{"compound": "InGa2AlN2As2", "space_group": "Pm", "system": "at 4 GPa", "method": "PET-OMat-S (machine-learned potential)", "cell volume per atom [Å³ per atom]": 17.2}
{"compound": "La1 Mo1 N3", "space_group": "No. 26", "system": "+1.6% uniaxial strain along [010]", "method": "r2SCAN", "cell volume per atom [Å³ per atom]": 13.6}
{"compound": "ordered Ga0.25Al0.75N", "space_group": "No. 12", "method": "HSE06", "cell volume per atom [Å³ per atom]": 8.5}
{"compound": "Pt1 Si1 Ti1", "space_group": "No. 216", "method": "PBEsol", "cell volume per atom [Å³ per atom]": 16.6}